ordered Cd₀.₅Zn₀.₅O (P3m1) / LDA / computed gap between the highest occupied and lowest unoccupied levels: 0.000 eV
sanmartinite (zinc tungstate), N_O defect (3-fold site), x_N = 12.5% / B3LYP / computed gap between the highest occupied and lowest unoccupied levels: 2.326 eV / net spin magnetisation per cell: 1 μB / highest spin moment of any atom: 0.568 μB
MoSeTe (P3m1), Nb_Mo defect (site 2 of 4), x_Nb = 25% / PBE / computed gap between the highest occupied and lowest unoccupied levels: 0.000 eV
C₂HfSi (R3m), v_Hf× defect, 28-atom host supercell / LDA / computed gap between the highest occupied and lowest unoccupied levels: 0.000 eV
HfSnS2Se2 (Pm) / r2SCAN+rVV10 / computed gap between the highest occupied and lowest unoccupied levels: 0.000 eV
TaNbP2 (Imm2) / PBEsol (remark: doubtful) / computed gap between the highest occupied and lowest unoccupied levels: 0.070 eV
Ni₃TeO₆ (nickel orthotellurate) (R3), Ga_Ni defect (site 3 of 3), 1 of 12 replaced / PBEsol (remark: doubtful: the moment doesn't fit the electron count, so bands are partly filled on this k-mesh) / computed gap between the highest occupied and lowest unoccupied levels: 0.000 eV
Bi₂FeO₆Sc (R3), v_Bi× defect (site 2 of 2), 30-atom host supercell / WC (remark: not the ground state) / computed gap between the highest occupied and lowest unoccupied levels: 0.000 eV